Computed values

| compound | symmetry | case | method | remark | mean outward shift of the defect site's first shell of neighbours [Å] | largest shift of a host atom [Å] |
|---|---|---|---|---|---|---|
| Pt4AuCu | P4/mmm | neutral gold vacancy defect (Vac_Au), supercell size: 24 atoms | r2SCAN | - | -0.037 | 0.059 |
| ScVAu4 | P4/mmm | neutral gold-on-scandium antisite (Au_Sc), supercell size: 24 atoms | r2SCAN | - | 0.024 | 0.025 |
| Ca2Pd3Sn2 | R3m | neutral calcium vacancy defect (Vac_Ca) (13-fold site), supercell size: 28 atoms | PBEsol | doubtful: the cell, or its vacuum, may be too small for this result | -0.289 | 1.049 |
| Ag2CuAl2 | Imm2 | neutral Al-on-Cu antisite, 35-atom cell | r2SCAN | - | 0.029 | 0.074 |
| RbTlC2O6 | R-3 | neutral carbon vacancy defect (Vac_C), supercell size: 30 atoms | HSE06 | - | -0.454 | 1.155 |
| Cd2ZnS2Se | R3 | neutral Zn vacancy (next to 4 S), 48-atom cell | r2SCAN | - | 0.085 | 0.112 |
| ordered Si0.5Ge2.5N4 | Pm | neutral germanium vacancy defect (Vac_Ge) (site 3 of 5), supercell size: 28 atoms | r2SCAN | - | 0.087 | 0.309 |
| CaP2N4 | Cc | neutral phosphorus-on-nitrogen antisite (P_N) (site 3 of 4), supercell size: 28 atoms | r2SCAN | - | 0.095 | 0.582 |
| Pd2CuSn | P4/mmm | neutral copper vacancy defect (Vac_Cu), supercell size: 32 atoms | r2SCAN | - | -0.013 | 0.080 |
| ordered Zr0.5Ti0.5Se1.5Te0.5 | Pm | neutral tellurium-on-titanium antisite (Te_Ti) (next to 6 Se), supercell size: 24 atoms | r2SCAN+D3(BJ) | - | 0.143 | 0.177 |
| La2Pd2Au3 | C2/m | neutral Pd vacancy, 28-atom cell | r2SCAN | - | -0.044 | 0.135 |
| WMoPtAl9 | P312 | neutral aluminum vacancy defect (Vac_Al) (site 2 of 4), supercell size: 36 atoms | r2SCAN | - | -0.030 | 0.174 |
| Ga6N4PAs | P3m1 | neutral Ga vacancy (site 1 of 6), 36-atom cell | r2SCAN | - | 0.378 | 0.460 |
| HfCo4Zn8 | C2/m | neutral Zn vacancy (14-fold site), 26-atom cell | r2SCAN | - | -0.047 | 0.569 |
| Hf3PtSe8 | P-3m1 | neutral platinum vacancy defect (Vac_Pt), supercell size: 48 atoms | r2SCAN+D3(BJ) | - | -0.186 | 0.353 |
| Be12W | I4/mmm | neutral beryllium-on-tungsten antisite (Be_W), supercell size: 52 atoms | r2SCAN | - | 0.024 | 0.048 |
| Ti4Fe3Pd | P4/mmm | neutral Fe vacancy (site 2 of 3), 32-atom cell | r2SCAN | doubtful | -0.015 | 0.029 |
| ordered In0.5Ga0.5P0.25As0.75 | C2 | neutral gallium vacancy defect (Vac_Ga), supercell size: 32 atoms | r2SCAN | - | -0.185 | 0.227 |
| Sc3Ir2In3 | P-62m | neutral scandium vacancy defect (Vac_Sc), supercell size: 24 atoms | r2SCAN | - | -0.045 | 0.191 |
| ordered In0.8Ga0.2As0.8Sb0.2 | Cm | neutral arsenic vacancy defect (Vac_As) (site 2 of 4), supercell size: 30 atoms | r2SCAN | - | -0.192 | 0.753 |
| JBW-type silicon dioxide | - | neutral oxygen vacancy defect (Vac_O) (site 4 of 4), supercell size: 36 atoms | HSE06 | - | -0.313 | 0.367 |
| TaNi14Ga | P4/mmm | neutral nickel vacancy defect (Vac_Ni) (site 2 of 5), supercell size: 32 atoms | r2SCAN | - | -0.022 | 0.048 |
| Sc4CoZnGa2 | R-3m | neutral zinc-on-cobalt antisite (Zn_Co), supercell size: 32 atoms | r2SCAN | - | 0.048 | 0.054 |
| Zr5Pb3Te | P63/mcm | neutral Pb vacancy, 36-atom cell | r2SCAN | - | -0.034 | 0.263 |
| WMoIrAg | Pmm2 | neutral tungsten-on-silver antisite (W_Ag) (next to 4 Ag, 6 Mo and 2 W), supercell size: 32 atoms | r2SCAN | - | -0.030 | 0.129 |
| In3Al2N3As2 | Cm | neutral indium vacancy defect (Vac_In) (site 2 of 3), supercell size: 30 atoms | r2SCAN | - | 0.229 | 0.750 |
| Ba3NbTi2O9 | P-3m1 | neutral barium vacancy defect (Vac_Ba) (site 2 of 2), supercell size: 30 atoms | r2SCAN | - | 0.022 | 0.267 |
| MnPd6In | P4/mmm | neutral In vacancy, 32-atom cell | r2SCAN | - | -0.034 | 0.053 |
| C15 HfCr2 | - | neutral chromium vacancy defect (Vac_Cr), supercell size: 24 atoms | r2SCAN | - | -0.027 | 0.064 |
| V3Mn2Co | P4/mmm | neutral Mn-on-Co antisite, 24-atom cell | r2SCAN | doubtful | 0.004 | 0.010 |
| ordered Hf0.5Ti0.5C | P4/nmm | neutral carbon vacancy defect (Vac_C) (next to 1 Hf and 5 Ti), supercell size: 32 atoms | r2SCAN | - | 0.097 | 0.110 |
| TiFePd4 | Cmmm | neutral Ti vacancy, 36-atom cell | r2SCAN | doubtful | -0.045 | 0.094 |